Q: What does DFT-PBEsol give for Na4RuIrO6 [C2, #5] (remark: doubtful: it includes the strain energy of another functional's geometry)?
A: The mixing enthalpy with respect to C2/m Na2IrO3 and C2/m Na2RuO3 is -10.87 meV atom⁻¹.